First-principles data

AlInPd$_2$Ba (space group P4/nmm), (100)-oriented surface, t$_{film}$ = 6.8 Å by WC -> work function 3.08 eV
ordered Ga$_{0.2}$Al$_{0.8}$P$_{0.4}$Sb$_{0.6}$ (space group Cm) by HSE03 -> conduction-band effective mass 0.34 m0
NiPd$_2$CoFe$_4$ (space group P4/mmm) by r2SCAN+rVV10 -> D(E) averaged from about 0.4 eV below to about 0.4 eV above E$_F$ 0.712 states/eV per atom, near-E$_F$ spin polarization -65.08 %, maximum site-projected spin moment 3.138 μ_B
Pt$_4$Sc$_5$Mg (space group P4/mmm), neutral point defect V$_{\mathrm{Mg}}$, 40 atoms per supercell by PBEsol -> D(E) averaged from about 0.4 eV below to about 0.4 eV above E$_F$ 0.751 states/eV per atom